Simulation summary

r2SCAN gives amorphous Co83B12Cr5 (remark: a learned potential made the glass; some cells are partly ordered; this method failed its lab check) a κ$_{ph}$ at 300 K of 0.96 W m-1 K-1.

r2SCAN predicts that a-Co–P (89 at.% Co and 11 at.% P) (remark: a learned potential made the glass; some cells are partly ordered; this method failed its lab check) has a κ$_{ph}$ at 300 K of 0.94 W m-1 K-1.

r2SCAN predicts that a-Fe–Co–B (68 at.% Fe, 19 at.% Co and 13 at.% B) (remark: a learned potential made the glass; some cells are partly ordered; this method failed its lab check) has a κ$_{ph}$ at 300 K of 0.94 W m-1 K-1.

r2SCAN predicts that a-Co–Y (79 at.% Co and 21 at.% Y) (remark: a learned potential made the glass; this method failed its lab check) has a κ$_{ph}$ at 300 K of 0.64 W m-1 K-1.

r2SCAN gives amorphous Fe59Co21P20 (remark: a learned potential made the glass; this method failed its lab check) a κ$_{ph}$ at 300 K of 0.87 W m-1 K-1.

r2SCAN predicts that a-Fe–Sn (84 at.% Fe and 16 at.% Sn) (remark: a learned potential made the glass; some cells are partly ordered; this method failed its lab check) has a κ$_{ph}$ at 300 K of 0.76 W m-1 K-1.

r2SCAN gives a-Fe–Co–B (61 at.% Fe, 27 at.% Co and 12 at.% B) (remark: a learned potential made the glass; this method failed its lab check) a κ$_{ph}$ at 300 K of 0.99 W m-1 K-1.

r2SCAN predicts that amorphous Fe50Co31B10W9 (remark: a learned potential made the glass; some cells are partly ordered; this method failed its lab check) has a κ$_{ph}$ at 300 K of 0.79 W m-1 K-1.

r2SCAN predicts that a-Fe–Co–Nb (65 at.% Fe, 18 at.% Co and 17 at.% Nb) (remark: a learned potential made the glass; this method failed its lab check) has a κ$_{ph}$ at 300 K of 0.86 W m-1 K-1.

r2SCAN gives amorphous Co68P19W13 (remark: a learned potential made the glass; this method failed its lab check) a κ$_{ph}$ at 300 K of 0.69 W m-1 K-1.

r2SCAN predicts that a-Fe–Nb–B (77 at.% Fe, 10 at.% Nb and 13 at.% B) (remark: a learned potential made the glass; this method failed its lab check) has a κ$_{ph}$ at 300 K of 0.85 W m-1 K-1.

r2SCAN predicts that a-Fe–Mo–P (83 at.% Fe, 5 at.% Mo and 12 at.% P) (remark: a learned potential made the glass; this method failed its lab check) has a κ$_{ph}$ at 300 K of 0.93 W m-1 K-1.

r2SCAN gives a-Fe–Co–B (81 at.% Fe, 9 at.% Co and 10 at.% B) (remark: a learned potential made the glass; this method failed its lab check) a κ$_{ph}$ at 300 K of 0.94 W m-1 K-1.

r2SCAN predicts that a-Fe–Nb–Si–B (76 at.% Fe, 2 at.% Nb, 13 at.% Si and 9 at.% B) (remark: a learned potential made the glass; this method failed its lab check) has a κ$_{ph}$ at 300 K of 0.93 W m-1 K-1.

r2SCAN predicts that a-Ni–Si–B (80 at.% Ni, 2 at.% Si and 18 at.% B) (remark: a learned potential made the glass; this method failed its lab check) has a κ$_{ph}$ at 300 K of 1 W m-1 K-1.

r2SCAN predicts that amorphous Fe57B35Zr8 (remark: a learned potential made the glass; this method failed its lab check) has a κ$_{ph}$ at 300 K of 0.75 W m-1 K-1.

r2SCAN predicts that a-GaCo (atomic ratio Ga:Co = 75:25) (remark: a learned potential made the glass; this method failed its lab check) has a κ$_{ph}$ at 300 K of 0.57 W m-1 K-1.

r2SCAN gives a-Co–Fe–Zr (78 at.% Co, 11 at.% Fe and 11 at.% Zr) (remark: a learned potential made the glass; this method failed its lab check) a κ$_{ph}$ at 300 K of 0.86 W m-1 K-1.

r2SCAN gives a-Fe–Ni–B (83 at.% Fe, 7 at.% Ni and 10 at.% B) (remark: a learned potential made the glass; this method failed its lab check) a κ$_{ph}$ at 300 K of 0.97 W m-1 K-1.

r2SCAN gives a-Co–Fe–B (44 at.% Co, 33 at.% Fe and 23 at.% B) (remark: a learned potential made the glass; this method failed its lab check) a κ$_{ph}$ at 300 K of 0.92 W m-1 K-1.

r2SCAN gives amorphous Fe60P23Co17 (remark: a learned potential made the glass; this method failed its lab check) a κ$_{ph}$ at 300 K of 0.86 W m-1 K-1.

r2SCAN predicts that amorphous W54Pt24Co17B5 (remark: a learned potential made the glass; some cells are partly ordered; this method failed its lab check) has a κ$_{ph}$ at 300 K of 0.51 W m-1 K-1.

r2SCAN gives amorphous Fe72B19Ti9 (remark: a learned potential made the glass; this method failed its lab check) a κ$_{ph}$ at 300 K of 0.91 W m-1 K-1.

r2SCAN gives a-Co–Nb–Si (65 at.% Co, 20 at.% Nb and 15 at.% Si) (remark: a learned potential made the glass; this method failed its lab check) a κ$_{ph}$ at 300 K of 0.79 W m-1 K-1.

r2SCAN predicts that a-Fe–W–Si–B (69 at.% Fe, 5 at.% W, 15 at.% Si and 11 at.% B) (remark: a learned potential made the glass; this method failed its lab check) has a κ$_{ph}$ at 300 K of 0.79 W m-1 K-1.

r2SCAN gives amorphous Ni55Co34Ta11 (remark: a learned potential made the glass; some cells are partly ordered; this method failed its lab check) a κ$_{ph}$ at 300 K of 0.82 W m-1 K-1.

r2SCAN predicts that a-Co–Zr–Mo (74 at.% Co, 19 at.% Zr and 7 at.% Mo) (remark: a learned potential made the glass; this method failed its lab check) has a κ$_{ph}$ at 300 K of 0.78 W m-1 K-1.

r2SCAN predicts that amorphous Fe39Co25P20B16 (remark: a learned potential made the glass; this method failed its lab check) has a κ$_{ph}$ at 300 K of 0.76 W m-1 K-1.

r2SCAN gives a-Co–Hf–Si–B (60 at.% Co, 19 at.% Hf, 5 at.% Si and 16 at.% B) (remark: a learned potential made the glass; this method failed its lab check) a κ$_{ph}$ at 300 K of 0.58 W m-1 K-1.

r2SCAN gives a-Fe–Co–B (52 at.% Fe, 34 at.% Co and 14 at.% B) (remark: a learned potential made the glass; this method failed its lab check) a κ$_{ph}$ at 300 K of 0.98 W m-1 K-1.

r2SCAN gives amorphous Co70B23C7 (remark: a learned potential made the glass; this method failed its lab check) a κ$_{ph}$ at 300 K of 0.88 W m-1 K-1.

r2SCAN gives a-Co–Hf–B (71 at.% Co, 14 at.% Hf and 15 at.% B) (remark: a learned potential made the glass; this method failed its lab check) a κ$_{ph}$ at 300 K of 0.64 W m-1 K-1.